Calculated properties

## pristine β-Ga2O3(010), O atom (bonded to Mo, and to Ga of the surface) of intact adsorbed MoO2Cl2, adsorption density 0.73 nm⁻²
r2SCAN+rVV10 results
remark: the surface is metastable, as it has a lower form; at best metastable, as a reacted form is lower
d(O–Mo): 1.76 Å
length of the O-Ga bond to the substrate: 1.89 Å
height above the topmost non-hydrogen atom of the adsorbate-free surface: 1.3 Å

## dimolybdenum carbide (No. 60), Zn incorporated on the C sublattice
PBEsol on r2SCAN geometries results
remark: not checked against measurements
Zn impurity formation energy, referenced to bulk Zn and diamond: 4.98 eV

## supported Pd_2 cluster on bare TaC(100), lowest-energy 2D structure, lying flat
r2SCAN+rVV10 results
closest Pd···Pd contact within the cluster: 2.68 Å
closest contact with a surface C atom: 1.98 Å
net Bader charge of the cluster: -0.62 e
net Hirshfeld spin moment of the cluster: 0.0 μ_B
E_adh, frozen free-cluster reference (positive = bound): 6.46 eV

## hydrogenated amorphous silicon carbide (SiC:H) with 42% H (modelled as Si40C44H60), reaction Si-Si + H2S → Si-SH + H-Si of one molecule with one Si-Si bond, at one 2.21 Å bond picked for a low transition state, with the attacked Si bonded to 1 H, 2 C and 1 Si, and the leaving Si to 3 C and 1 Si at angles of 88°, 100° and 115° to the bond
r2SCAN on r2SCAN+rVV10 geometries results
remark: not checked against measurements; the glass is a bond-switching model
E(pre-reaction complex) − E(empty glass) − E(free molecule): 0.39 eV

## In-Ga-Zn oxide (amorphous, 5:1:6 metal atomic ratio), Zn atom (bonded to 4 O; 3.69 Å from the defect) at an O vacancy (charge 0; the missing O was bonded to 1 In and 3 Zn; nearest metals In at 1.8 Å, Zn at 1.9 Å, Zn at 2.1 Å, Zn at 2.7 Å and Zn at 3.7 Å)
r2SCAN results
remark: not checked against measurements; a learned potential made the glass; with the core hole its sign may differ
Zn 1s binding energy shift without final-state effects, relative to the Zn average in the defect-free film: 0.04 eV
change in the atom's initial-state Zn 1s binding energy on introducing the defect: 0.09 eV

## amorphous SiBCN with 8% H (modelled as Si28B24N54C8H10), reaction B-C + HBr → B-Br + H-C of one molecule with one B-C bond, mean over 3 typical bonds
rev-vdW-DF2 on r2SCAN+rVV10 geometries results
remark: the same calculation in r2SCAN+rVV10 missed its lab check on reaction energies; the glass is a bond-switching model; this glass's gap and easiest reactions may be those of defects; many such bonds gave no path
reaction energy relative to the gas-phase molecule and the pristine glass (negative = exothermic): 0.66 eV

## MoO2I2* → MoO2I* + I* on Mo(321) precovered with 5.4 Si/nm², lateral cell area: 1.11 nm²
r2SCAN+rVV10//rev-vdW-DF2 results
remark: the same calculation in rev-vdW-DF2 missed its lab check on clean surfaces' barriers; it may split as it lands
activation energy (Ea) relative to the adsorbed reactant state: 0.31 eV

## monoclinic ZrO2(010) between TiN(001) electrodes with 5.5 more O per nm², Ti atom (bonded to 2 O at 1.92 to 2.06 Å, 4 N at 2.01 to 2.64 Å and 1 C at 2.08 Å; bonded to the added C; 0.4 Å outside the electrode's outer plane) at C on N's site (in the electrode's outer plane) in a stack
LAK ΔSCF on r2SCAN geometries results
remark: atoms' shifts narrowly missed their lab check; one small model of the interface
ΔEB(Ti 2p) relative to the same atom in the defect-free system: -0.18 eV

## hydroxylated monoclinic ZrO2(-111), with 4.5 bridging OH per nm², Cl atom (in Cl3Ti; bonded to Ti, and to Zr of the surface; Cl-Ti 2.38 Å, Cl-surface Zr 2.76 Å) of the adsorbed product of the step O-H* + TiCl4 → O-TiCl3* + HCl, coverage 0.75 per nm²
HSE06 ΔSCF on r2SCAN+rVV10 geometries results
remark: its lab check passed, but had no case like this; the product may have lower forms
Cl 2p3/2 binding energy (referenced to the vacuum level of the adsorbate-free surface, calibrated to one measured line): 203.41 eV

## otherwise clean InAs(110), reaction AsH2* + H* → AsH* + H2(g) (elimination from an adsorbed fragment; the group's H leaves with the other site's H, and its As atom bonds to that site) at two bonded surface atoms (In-AsH2 and As-H), 1.57 nm² cell
HSE06-D3(BJ)//r2SCAN+rVV10 results
remark: not checked against measurements; the surface rearranged as it relaxed
reaction energy ΔEr to the isolated products: 0.69 eV
reaction energy ΔE before by-product desorption, products adsorbed: 0.59 eV
desorption energy E_des (gaseous product): 0.10 eV

## In-Ga-Zn oxide (amorphous, 4:2:3 metal atomic ratio), hydroxyl's H at interstitial H (charge +1)
LAK on r2SCAN geometries results
remark: such values missed their lab check, which had only other elements; a learned potential made the glass; some sites aren't minima in HSE06; some sites include a lasting rearrangement of the glass
magnitude of the ²H NQCC C_Q, 24-site average: 0.228 MHz
²H C_Q magnitude (min. of 24 sites): 0.130 MHz
max abs(C_Q) for ²H over 24 sites: 0.301 MHz
site-to-site variation in the absolute ²H quadrupole coupling constant C_Q (1σ, 24 sites): 0.050 MHz
size of the quadrupole coupling C_Q of ²H, mean over the 4 sites where its O is bonded to 3 In: 0.254 MHz

## V_O defect in the interface region of a-HfO2 on a-SiO2, interface model 2, 1.0 Å into the amorphous HfO2 from interface 1, total charge +2, reaction: H in the O vacancy + H on a nearby anion → the vacancy + H2
HSE06 + transition-state theory with a kT/h prefactor results
remark: one path at one site in one model; the reactants have a lower arrangement; not checked against measurements
common logarithm of the forward rate coefficient in s⁻¹, with zero-point correction, at 125 °C: 4.3
common logarithm of the forward rate coefficient in s⁻¹, with zero-point correction, at 400 °C: 8.1

## amorphous oxide of In and Ga in the atomic ratio 1:2, O atom (bonded to 1 In and 2 Ga; 3.85 Å from the defect) at an O vacancy (charge 0; the missing O was bonded to 3 Ga; nearest metals Ga at 1.5 Å, In at 2.2 Å, Ga at 2.8 Å, Ga at 2.9 Å and Ga at 3.4 Å)
LAK on r2SCAN geometries results
remark: such values missed their lab check; a learned potential made the glass
oxygen-17 quadrupolar coupling C_Q: 5.15 MHz

## 4H-silicon carbide (No. 186), pair made of Mg incorporated on the Si sublattice and antisite Si on the C sublattice, 4H polytype, charge +3, spin 1/2, on the quasi-cubic site of C and the quasi-cubic site of Si, about Cs symmetry, nucleus: Si with 3 C at 1.83 to 1.91 Å and 1 Mg at 2.37 Å, with the most spin, mean of 2 alike
r2SCAN on HSE06 geometries results
remark: the isotropic part lacks core polarization
²⁹Si isotropic hyperfine coupling constant: -156 MHz
axial component b of the ²⁹Si hyperfine tensor (A∥ = a + 2b): -37.8 MHz

## (W, N) co-doped rutile TiO2 with 1 W replacing Ti and 2 N replacing O in 16 formula units, lowest-energy configuration found, zero stress, space group Fmm2
PBEsol results
remark: not checked against measurements
lowest optical phonon frequency ω(Γ) for the 48-atom cell with no LO-TO correction: 41 cm-1
max. optical phonon freq. at Γ (48-atom cell, no NAC): 991 cm-1

## amorphous oxide of In and Ga in the atomic ratio 3:1, O atom (bonded to 4 In; 3.15 Å from the defect) at an O vacancy holding two H (charge +2; as one H on metal and a hydroxyl; the missing O was bonded to 3 In and 1 Ga; nearest metals In at 2.1 Å, Ga at 2.2 Å, In at 2.2 Å, In at 2.5 Å and In at 3.4 Å)
r2SCAN results
remark: not checked against measurements; a learned potential made the glass; without the cell's charged background, about 0.2 eV higher per unit of positive charge; with the core hole its sign may differ
O 1s binding energy shift without final-state effects, relative to the O average in the defect-free film: -0.24 eV
change in the atom's initial-state O 1s binding energy on introducing the defect: 0.10 eV

## reaction Ti(N(CH3)2)2Cl2(g) + 4 Si2H6(g) → TiSi2(s) + 2 CH3NCH2(g) + 2 SiH3Cl(g) + 2 H2(g) + 4 SiH4(g)
RPBE//rev-vdW-DF2 results
remark: this method missed its lab check, putting depositions too far uphill
reaction energy (electronic): 2.19 eV
free energy of reaction, ΔGr, at 200 °C and a partial pressure of 1 bar for each gas: -0.98 eV
free energy of reaction, ΔGr, at 300 °C and a partial pressure of 1 bar for each gas: -1.54 eV
free energy of reaction, ΔGr, at 400 °C and a partial pressure of 1 bar for each gas: -2.09 eV

## amorphous oxide of In and Zn in the atomic ratio 1:5, O atom (bonded to 1 In and 3 Zn; 2.96 Å from the defect) at an O vacancy (charge 0; the missing O was bonded to 2 In and 2 Zn; nearest metals In at 1.7 Å, Zn at 1.9 Å, Zn at 2.1 Å, In at 2.9 Å and Zn at 3.2 Å)
r2SCAN results
remark: such values missed their lab check; a learned potential made the glass; it may ionize in a larger cell
oxygen-17 quadrupolar coupling C_Q: -3.28 MHz
electric field gradient asymmetry parameter: 0.71

## O* on Si-terminated tetragonal MoSi2(112) pre-covered with 9.7 CO nm⁻², lateral cell area: 1.24 nm²
rev-vdW-DF2 results
remark: the surface itself rearranges; an adsorbed state may be short-lived; the layer has a lower arrangement that the search missed; may include a further rebuilding of the surface
net adsorbate charge (Bader partitioning of the electron density): -1.59 e
change in work function due to adsorption: -0.24 eV
harmonic ν_max of the adsorbate: 592 cm-1

## In_n cluster (n = 5) adsorbed on a 1T-phase HfS2 monolayer, lowest-energy 3D or upright configuration
r2SCAN+rVV10 results
closest In···In contact within the cluster: 3.03 Å
closest contact with a surface S atom: 2.73 Å
net Bader charge of the cluster: 2.15 e
net Hirshfeld spin moment of the cluster: 0.0 μ_B
E_adh, frozen free-cluster reference (positive = bound): 3.98 eV

## the aqueous cleavage of the Si-N bond of SiF3-N(SiH3)2 (a cluster model of silicon nitride) by F⁻, 1 further explicit water, etchant at 1 mol/L, an alternative to the lowest path found, associative path
ωB97M-V/SMD//B3LYP-D4 results
remark: this method missed its lab check; rough, as a constrained structure stands in for a saddle; with so few waters the barrier may be far off; ωB97M-V's Si-N barriers are far below those from measured etch rates
Gibbs free energy barrier at 25 °C (largest rise from the reactants or any preceding minimum): 70.9 kJ/mol

## Cl-terminated Si0.5Ge0.5(100)-(2×1) (one Cl per dimer atom), C atom (in C8H24HfN4; bonded to 3 H and N; C-N 1.48 Å; one of 2 alike) of reacted Hf(NMe2)4 (turned into C8H24ClHfN4 (with Cl from the slab, on Si)), adsorption density 0.82 nm⁻²
r2SCAN ΔSCF on r2SCAN+rVV10 geometries results
remark: its lab check passed, but had no case like this; one random arrangement of the alloy; other products may be lower
C 1s binding energy (referenced to the vacuum level of the adsorbate-free surface, calibrated to one measured line): 290.58 eV

## oxygen interstitial near the heterointerface of an amorphous Al2O3 film on amorphous InGaZnO4, 6.0 Å from interface 2 on the amorphous InGaZnO4 side, 2 O neighbours at q = +2, 1 Ga, 3 In and 1 Zn neighbours at q = -2
TASK results
remark: one site in one model; a metastable level in HSE06; the glass itself may hold the carrier; includes a wider rearrangement of the stack; not converged with the cell's size; the same calculation in HSE06 missed its lab check
-1/-2 CTL referenced to the VBM of amorphous InGaZnO4: 0.46 eV

## TiCl3(CO)⁻ + Cl dissociation channel of electron attachment to an isolated TiCl4(CO) molecule
CCSD(T)//ωB97X-D3(BJ) results
remark: not checked against measurements; some of this molecule's thresholds have a large triples correction
thermochemical threshold at 0 K: 0.84 eV

## Ta in fcc Ir (at the Σ3 (111)[1-10] coherent twin STGB), replacing Ir, 5.21 solute atoms per nm²
PBEsol+SOC + Landauer transport results
remark: the same calculation in r2SCAN missed its lab check on pure metals' clean boundaries; may not be converged
added area-specific resistance vs. the undoped boundary: 0.295 fΩ m²
Sharvin-corrected specific resistance: 0.433 fΩ m²
average electron reflection coefficient: 44.0 %
conductance per area from the Landauer formula: 1.018 ×10¹⁵ S/m²

## a regular Hf-O bond near the interface of HfO2 on Si(001), 1.7 Å into the amorphous HfO2 from interface 1, the upper (001) face of Si against HfO2, total charge 0, reaction: among the atoms of Hf-O + H2O, a step that breaks Si-O, Hf-O and O-H and forms Si-O, Si-O and O-H
HSE06 results
remark: one path at one site in one model; not checked against measurements
energy of reaction (final minus initial state): 1.42 eV

## silicon, pair made of Pt on a lattice site and S on a lattice site, charge -1, spin 1/2, about Cs symmetry, nucleus: Si with 1 S at 2.20 Å and 3 Si at 2.32 to 2.39 Å, 3.73 Å from the atom with the most spin, mean of 2 alike
DD-PBE0 on HSE06 geometries results
remark: this charge is never the stable one
spin density integrated over the atom's Voronoi cell: 0.012 electrons

## Ge(111), with one F on each top Ge atom, etch step (*Ge)2GeF2 + H2O(g) → (*Ge)GeF2(OH) + *GeH (H2O breaking the Ge-Ge back bond; once the site has reacted with 1 F2), 1.25 nm² cell
rev-vdW-DF2//r2SCAN+rVV10 results
remark: r2SCAN+rVV10 missed its lab check on barriers; an adsorbed atom starts beneath the surface
activation barrier relative to the adsorbed reactants: 1.21 eV
transition-state energy relative to the separated reactants: 0.63 eV
reverse activation energy: 0.37 eV

## In-Ga-Zn oxide (amorphous, 1:2:1 metal atomic ratio), In atom (bonded to 6 O; 3.04 Å from the defect) at interstitial H (charge +1; as a hydroxyl; nearest metals Ga at 2.4 Å, Ga at 2.5 Å, In at 2.6 Å, Ga at 2.7 Å and In at 3.0 Å)
r2SCAN results
remark: such values missed their lab check, which had only other elements; a learned potential made the glass
quadrupole coupling constant C_Q of ¹¹⁵In: 412 MHz
electric field gradient asymmetry parameter: 0.69

## bare w-ZnO(10-10), ordered monolayer of the phosphonic acid C11H23O3P (R-PO(OH)2 → RPO3H* + H*, R = undec-10-enyl, H* on a surface anion), coverage 2.39 molecules nm⁻², 2 per surface cell
rev-vdW-DF2 results
remark: this kind of calculation missed its lab check; protons moved, so the layer isn't quite the equation's product
monolayer height, measured from the uncoated surface's highest atom to the molecules' highest atom with H omitted: 9.0 Å

## isolated Nb adatom at a close-packed step edge of Al(100)
r2SCAN+rVV10 results
remark: the adatom is metastable, as it's lower once it enters or rearranges the surface; functionals disagree on its spin
minimum Al distance at the step's foot: 2.65 Å
size of the Hirshfeld local spin moment at the step foot: 1.84 μ_B

## wurtzite beryllium oxide (No. 186), pair made of B incorporated on the Be sublattice and Li incorporated on the Be sublattice, charge 0, atom: O with 1 B at 1.45 Å, 2 Be at 1.66 to 1.67 Å and 1 Li at 1.86 Å, 1.4 Å from the defect
r2SCAN results
O Bader charge q (ground state): -1.66 e
Δq_Bader(O) relative to the pristine bulk: 0.06 e